Within r²SCAN molecular dynamics, the recoil ejection of F from the surface of fluorine-modified germanium (100) (starting surface: clean, p(2×2) asymmetric dimers, amount added: 9.4 atoms/nm²) (kick along the outward normal to the F atom, which has 1 F-Ge bond to the surface and is outermost, 1.28 nm² cell at 0 K) (remark: not checked against measurements) is found to have an estimated asymptotic outward kinetic energy of F for an initial recoil energy of 5.41 eV of 0.09 eV and an estimated asymptotic outward kinetic energy of F for an initial recoil energy of 7.234 eV of 2.09 eV. A Si dangling bond (backed by three Si, a centre of the Pb family) near the interface of HfO2/SiO2/Si(110) (0.8 Å into the Si from interface 4, the lower (110) face of Si against SiO2, total charge 0, reaction: Si• + H2 → Si-H + H) was studied in r²SCAN (remark: one path at one site in one model; the released atom ends up bonded, not free; only H's modes are counted; the same calculation in HSE06 missed its lab check), where its forward-barrier shift from zero-point motion with hydrogen equals -0.099 eV, its ZPE(TS) − ZPE(initial state), D isotope equals -0.070 eV, its ΔZPE of the reverse barrier with hydrogen equals -0.170 eV, its ΔE_ZPE,rev (D) equals -0.120 eV, its change in reaction energy due to zero-point energy, for hydrogen equals 0.071 eV and its zero-point energy contribution to ΔE of reaction, with deuterium equals 0.050 eV. Within LAK on r²SCAN geometries, an In atom (neighbours O at 2.06, 2.11, 2.20, 2.28 and 2.60 Å; nearest metal In at 3.23 Å; 2.1 Å from the defect) at an O vacancy holding one H (charge 0; as H on metal; the missing O was bonded to 2 In and 2 Zn; nearest metals Zn at 2.0 Å, In at 2.1 Å, In at 2.1 Å, Zn at 3.2 Å and Zn at 3.5 Å) in a-InGaZnO (In:Ga:Zn = 5:1:3) (remark: not checked against measurements; a learned potential made the glass; it may ionize in a larger cell; the isotropic part lacks core polarization; this form is never the stable one in HSE06) is found to have an a_iso(¹¹⁵In) of 1054 MHz, a principal hyperfine parameter Aii of ¹¹⁵In (smallest in magnitude) of 1020 MHz, a ¹¹⁵In A-tensor principal value (middle by absolute value) of 1024 MHz and a ¹¹⁵In hyperfine coupling tensor principal component (largest in magnitude) of 1119 MHz. Within LDA, a parallel heterobilayer of CdCl2 on HfSe2 with AbC BcA stacking (sites lettered from the bottom, anions in capitals, strained to a common lattice) (remark: not checked against measurements) is found to have a stacking energy relative to AbC AbC of 12.05 meV per unit cell, a van der Waals gap (distance between facing atomic planes) of 3.001 angstrom, an electrostatic potential jump from the vacuum below to the vacuum above of 27.2 mV, an ω_shear (rigid layers) of 12.0 cm⁻¹ and an interlayer breathing mode frequency in the rigid-layer approximation of 30.0 cm⁻¹. Within RPBE on r²SCAN geometries, vacancy-mediated migration of lithium in platinum dialuminide (PtAl2) (#225) (on Al's site, paired with a vacancy of Al) (remark: not checked against measurements; activation energies built on it missed their lab check) is found to have an Em (3D) of 0.86 eV and an E_saddle,max (solute hops) − E_min (solute–vacancy pair) of 0.21 eV. Within r²SCAN+rVV10 on rescaled PBEsol geometries, the A-type step on the (111) surface of platinum (Pt) (#225) (unreconstructed, one layer high) (remark: this method missed its lab check; run without spin, though a magnetic state lies lower) is found to have a step energy ratio β/β_B (per unit length, B = close-packed step with a triangular microfacet) of 1.41 and a line energy of an isolated step (extrapolated from terraces 6.4 to 13.6 Å wide) of 123.5 meV/Å. Within r²SCAN+rVV10, initially bare Ir(100), after adsorbing 0.9 I per nm² (1.18 nm² cell) is found to have a back bonds broken per computational cell of 0. Within r²SCAN on HSE06 geometries, aluminum-site magnesium complexed with aluminum-site gallium (MgAl–GaAl) in θ-aluminum oxide (charge 0, spin 1/2, on the Al site with 4 O at a mean 1.77 Å and the Al site with 6 O at a mean 1.93 Å, about C1 symmetry, nucleus: Ga with 4 O at 1.82 to 1.84 Å, part of the defect, 4.23 Å from the atom with the most spin) (remark: HSE06, which gave the structure, may spread the hole too far; the isotropic part lacks core polarization; in a test radical the isotropic part was over 25% off the all-electron value) is found to have an isotropic hyperfine parameter a(⁶⁹Ga) of -8.28 MHz and a dipolar hyperfine coupling T(⁶⁹Ga) (A∥ = A_iso + 2T) of 0.23 MHz. Within r²SCAN+rVV10, the etch step NF3(g) → 2 F (each on 1 Ti) + NF (on 1 O), with the surface's Ti-O parted (NF3 breaking its N-F bond) on TiO2 (rutile, P4₂/mnm, clean (110) surface) (1.15 nm² cell) (remark: sensitive to the slab's thickness) is found to have a TS Bader partial charge on the reacting Ti atom of 2.38 e, a TS Bader partial charge on the reacting O atom of -1.01 e, a TS Bader partial charge on the reacting N atom of 0.87 e and a TS Bader partial charge on the reacting F atom of -0.53 e. Within r²SCAN, a Ga atom (bonded to 4 O at 1.81 to 1.90 Å) (the 2nd highest in coupling of 3 such) in amorphous ternary oxide containing gallium and zinc in a mole ratio of 1 to 1 (defect-free, quenched sample 3) (remark: such values missed their lab check; a learned potential made the glass; the sign means little, as η is near 1) is found to have a gallium-71 quadrupolar coupling C_Q of 15.6 MHz and an asymmetry parameter η of the electric field gradient tensor of 0.97. Within RPBE on rescaled r²SCAN geometries, O bound to the Ti vacancy in TiTaN2 (#141) (O next to 1 Ti and 2 Ta and 3 N, including the vacancy's formation, O taken from H2O with release of H2, removed Ti referred to the pure element) (remark: not checked against measurements; the real crystal is probably full of vacancies, unlike this ideal one) is found to have a solution energy E_sol excluding zero-point energy of 3.93 eV and a dissolution energy with r2SCAN zero-point correction of 3.75 eV. An ordered monolayer of the thiol C11H22S (R-SH → RS* + ½ H2, R = undec-10-enyl) on bare Ag(111) (5.56 molecules per nm², 2 per cell) was studied in r²SCAN+rVV10 on rev-vdW-DF2 geometries (remark: this kind of calculation missed its lab check; without the metal adatoms that real thiolates bind; such changes were mostly too negative), where its work function change upon coating equals -0.20 eV.